Simulation summary

Sn$_{3}$STe$_{2}$(10$\bar{1}$0) surface (P$\bar{3}$m1), 3.7 Å film; GGA-PBEsol; surface energy: 0.54 J/m2
Si$_{5}$C$_{3}$(010) surface (Cm), 6.4 Å film; r²SCAN (remark: doubtful: it includes the strain energy of another functional's geometry); surface energy: 1.27 J/m2
TiCo$_{2}$Hg(110) surface (Fm$\bar{3}$m), 4.3 Å film; r²SCAN; surface energy: 1.64 J/m2
InGaAlAs$_{3}$(010) surface (Imm2), 6.2 Å film; PET-OMAD-S+D3(BJ) (machine-learned potential); surface energy: 0.93 J/m2
chalcopyrite MgSiAs$_{2}$(110) surface (I$\bar{4}$2d), 6.3 Å film; SevenNet-l3i5+D3(BJ) (machine-learned potential); surface energy: 0.86 J/m2
LiCoF$_{4}$(010) surface (P2$_{1}$/c), 7.2 Å film; WC (remark: not the ground state; doubtful: it includes the strain energy of another functional's geometry); surface energy: 0.47 J/m2
TiNiAl$_{2}$(100) surface (I4/mmm), 6.5 Å film; DFT-LDA (remark: doubtful: it includes the strain energy of another functional's geometry); surface energy: 1.64 J/m2
In(10$\bar{1}$0) surface (P6$_{3}$/mmc), 11.4 Å film; PET-OMat-S (machine-learned potential); surface energy: 0.26 J/m2 [experimental value: In (I4/mmm): mean surface energy = 0.63 J/m² (generally measured just below melting point)]
ordered PbSe$_{0.5}$Te$_{0.5}$(100) surface (C2/m), 14.5 Å film; MACE-MPA-0 (machine-learned potential); surface energy: 0.23 J/m2
CoPd (R-3m), (11-20) surface, 5.4 Å film; CHGNet 0.3.0 (machine-learned potential); surface energy: 1.27 J/m2
C11b NbSi$_{2}$(100) surface, 8.2 Å film; GGA-PBE; surface energy: 2.24 J/m2
In$_{4}$GaPAs$_{4}$(11$\bar{2}$0) surface (R3m), 4.2 Å film; SevenNet-l3i5 (machine-learned potential); surface energy: 0.39 J/m2
LiTiO2 (P4/mmm), (110) surface, 8.4 Å film; GGA-PBE; surface energy: 0.68 J/m2
Y2Sc2InN5 (C2/m), (100) surface, 14.1 Å film; DFT-LDA; surface energy: 3.07 J/m2
AlCu (R-3m), (10-10) surface, 4.0 Å film; GGA-PBE; surface energy: 1.10 J/m2
rutile VO2 (P42/mnm), (100) surface, 11.5 Å film; PBEsol+U (remark: doubtful: it includes the strain energy of another functional's geometry); surface energy: 0.48 J/m2